DFT results

compound, system, functional, remark, result
amorphous HfO2 with 6.7 OH per nm², "reaction O-[C2H6ClSi]* + HfCl4 → O-HfCl3* + [C2H6ClSi]Cl at a full inhibitor layer of dichlorodimethylsilane (bound by SiMe2Cl2 + H* → SiC2H6Cl* + HCl; 3.3 per nm²), 1.19 nm² cell, gas at 10 Pa", transition-state theory on optB88-vdW//r2SCAN+rVV10, "not checked against measurements; from a constrained structure, not a true saddle; one patch of a glass that a learned potential made; with estimated vibrations", "log10 of the net turnover frequency in s⁻¹ at 150 °C, neglecting competing reactions -19.7; log10 of the net turnover frequency in s⁻¹ at 250 °C, neglecting competing reactions -16.2; log10 of the net turnover frequency in s⁻¹ at 350 °C, neglecting competing reactions -13.8"
clean (110) surface of tungsten, "reaction C6H9* + H2 → BuCCH + H* at a full inhibitor layer of 1-hexyne (bound by BuCCH → C6H9* + ½ H2; 5.4 per nm²), A = 1.48 nm², P = 10 Pa", transition-state theory on rev-vdW-DF2//r2SCAN+rVV10, r2SCAN+rVV10 missed its lab check on layers' densities and losses; a barrierless path may exist; a higher saddle may lie on the way; a lower path may exist; the loss may only thin the layer; the saddle may be that of another motion, "log10 of the net turnover frequency in s⁻¹ at 150 °C, neglecting competing reactions -24.9; log10 of the net turnover frequency in s⁻¹ at 250 °C, neglecting competing reactions -16.4; log10 of the net turnover frequency in s⁻¹ at 350 °C, neglecting competing reactions -11.9; log10 of the net turnover frequency in s⁻¹ at 450 °C, neglecting competing reactions -9.0"